[r2SCAN meta-GGA] amorphous InGaZnO4, In atom (neighbours O at 2.04, 2.17, 2.18, 2.25, 2.32 and 2.56 Å; nearest metal Zn at 3.12 Å; 5.46 Å from the defect) at an O vacancy (charge +1; the missing O was bonded to 1 Ga and 2 Zn; nearest metals Ga at 1.7 Å, Zn at 2.1 Å, Zn at 2.4 Å, Ga at 3.2 Å and Ga at 3.4 Å) (remark: not checked against measurements; a learned potential made the glass; it may ionize in a larger cell; this method's Ga and In couplings were 30 to 70% too small in two measured radicals; the isotropic part lacks core polarization; this form is never the stable one in HSE06): Fermi contact term for ¹¹⁵In = 83.8 MHz, ¹¹⁵In hyperfine interaction along the principal axis of weakest coupling = 82.5 MHz, intermediate-magnitude principal value of the ¹¹⁵In hyperfine tensor = 82.6 MHz, largest-magnitude principal value of the ¹¹⁵In hyperfine tensor = 86.5 MHz
[r2SCAN meta-GGA] amorphous phase of In-Ga-Zn-O with 2:1:3 cation stoichiometry, In atom (neighbours O at 2.08, 2.10, 2.14, 2.19 and 2.20 Å; nearest metal In at 3.13 Å; 2.27 Å from the defect) at an O vacancy (charge +1; the missing O was bonded to 2 In and 1 Zn; nearest metals In at 2.1 Å, In at 2.3 Å, Zn at 2.3 Å, In at 3.0 Å and In at 3.2 Å) (remark: not checked against measurements; a learned potential made the glass; this method's Ga and In couplings were 30 to 70% too small in two measured radicals; the isotropic part lacks core polarization; this form is never the stable one in HSE06): Fermi contact term for ¹¹⁵In = 62.5 MHz, ¹¹⁵In hyperfine interaction along the principal axis of weakest coupling = 54.2 MHz, intermediate-magnitude principal value of the ¹¹⁵In hyperfine tensor = 55.8 MHz, largest-magnitude principal value of the ¹¹⁵In hyperfine tensor = 77.5 MHz
[HSE06 on r2SCAN geometries] amorphous phase of In-Ga-Zn-O with 3:1:2 cation stoichiometry, In atom (neighbours O at 2.07, 2.11, 2.15, 2.19, 2.28 and 2.54 Å; nearest metal Ga at 3.12 Å; 5.23 Å from the defect) at an O vacancy (charge +1; the missing O was bonded to 3 In; nearest metals In at 2.1 Å, In at 2.3 Å, In at 3.0 Å, Zn at 3.4 Å and Zn at 3.4 Å) (remark: not checked against measurements; a learned potential made the glass; it may ionize in a larger cell; this method's Ga and In couplings were 30 to 70% too small in two measured radicals; the isotropic part lacks core polarization; this form is never the stable one in HSE06): Fermi contact term for ¹¹⁵In = 84.7 MHz, ¹¹⁵In hyperfine interaction along the principal axis of weakest coupling = 83.3 MHz, intermediate-magnitude principal value of the ¹¹⁵In hyperfine tensor = 83.8 MHz, largest-magnitude principal value of the ¹¹⁵In hyperfine tensor = 87.0 MHz
[HSE06 on r2SCAN geometries] amorphous In-Ga-Zn oxide (In:Ga:Zn = 2:3:1), In atom (neighbours O at 2.11, 2.12, 2.14, 2.21, 2.31 and 2.40 Å; nearest metal Ga at 2.94 Å; 2.97 Å from the defect) at interstitial H (charge 0; as H on metal; nearest metals Zn at 1.9 Å, Zn at 1.9 Å, In at 2.8 Å, In at 3.0 Å and Ga at 3.2 Å) (remark: a learned potential made the glass; this method's Ga and In couplings were 30 to 70% too small in two measured radicals; the isotropic part lacks core polarization; this form is never the stable one in HSE06): Fermi contact term for ¹¹⁵In = -31.2 MHz, ¹¹⁵In hyperfine interaction along the principal axis of weakest coupling = -30.2 MHz, intermediate-magnitude principal value of the ¹¹⁵In hyperfine tensor = -31.3 MHz, largest-magnitude principal value of the ¹¹⁵In hyperfine tensor = -32.1 MHz
[HSE06 on r2SCAN geometries] amorphous phase of In-Ga-Zn-O with 3:1:1 cation stoichiometry, In atom (neighbours O at 2.09, 2.11, 2.13 and 2.13 Å; nearest metal Ga at 3.39 Å; 2.12 Å from the defect) at an O vacancy (charge +1; the missing O was bonded to 3 In; nearest metals In at 2.1 Å, In at 2.1 Å, In at 2.1 Å, Ga at 3.5 Å and In at 3.8 Å) (remark: not checked against measurements; a learned potential made the glass; this method's Ga and In couplings were 30 to 70% too small in two measured radicals; the isotropic part lacks core polarization; this form is never the stable one in HSE06): Fermi contact term for ¹¹⁵In = 545 MHz, ¹¹⁵In hyperfine interaction along the principal axis of weakest coupling = 519 MHz, intermediate-magnitude principal value of the ¹¹⁵In hyperfine tensor = 523 MHz, largest-magnitude principal value of the ¹¹⁵In hyperfine tensor = 594 MHz
[LAK on r2SCAN geometries] amorphous phase of In-Ga-Zn-O with 4:2:3 cation stoichiometry, In atom (neighbours O at 2.07, 2.09, 2.13, 2.20 and 2.29 Å; H at 2.38 Å; nearest metal In at 2.92 Å; 2.38 Å from the defect) at interstitial H (charge 0; as H on metal; nearest metals Zn at 1.7 Å, In at 2.4 Å, Zn at 3.0 Å, In at 3.2 Å and Zn at 3.2 Å) (remark: a learned potential made the glass; the structure isn't a minimum in HSE06; the isotropic part lacks core polarization; this form is never the stable one in HSE06): Fermi contact term for ¹¹⁵In = -108 MHz, ¹¹⁵In hyperfine interaction along the principal axis of weakest coupling = -93.0 MHz, intermediate-magnitude principal value of the ¹¹⁵In hyperfine tensor = -114 MHz, largest-magnitude principal value of the ¹¹⁵In hyperfine tensor = -116 MHz
[HSE06 on r2SCAN geometries] amorphous InGaO_x (In/Ga = 3/1), metal with the most spin at an O vacancy (charge +1) (remark: not checked against measurements; a learned potential made the glass; this method's Ga and In couplings were 30 to 70% too small in two measured radicals; the isotropic part lacks core polarization; such forms are almost never the stable ones; most sites may ionize in a larger cell): isotropic ¹¹⁵In hyperfine coupling (mean over 6 sites where that is In) = 2655 MHz, ¹¹⁵In isotropic hyperfine constant A_iso (lowest of the 6 sites at which that atom is In) = 1012 MHz, highest ¹¹⁵In Fermi contact hyperfine coupling over 6 sites where the metal in question is In = 5926 MHz, scatter (1σ) of the isotropic ¹¹⁵In hyperfine coupling (over 6 sites where that is In) = 1768 MHz
[LAK on r2SCAN geometries] amorphous InGaO_x (In/Ga = 2/1), In atom (neighbours O at 2.06, 2.10, 2.13, 2.19 and 2.33 Å; nearest metal Ga at 3.03 Å; 4.63 Å from the defect) at an O vacancy (charge +1; the missing O was bonded to 1 In and 2 Ga; nearest metals Ga at 2.0 Å, In at 2.1 Å, Ga at 2.6 Å, Ga at 2.9 Å and In at 3.6 Å) (remark: not checked against measurements; a learned potential made the glass; the structure isn't a minimum in HSE06; it may ionize in a larger cell; the isotropic part lacks core polarization; this form is never the stable one in HSE06): Fermi contact term for ¹¹⁵In = 169 MHz, ¹¹⁵In hyperfine interaction along the principal axis of weakest coupling = 167 MHz, intermediate-magnitude principal value of the ¹¹⁵In hyperfine tensor = 168 MHz, largest-magnitude principal value of the ¹¹⁵In hyperfine tensor = 172 MHz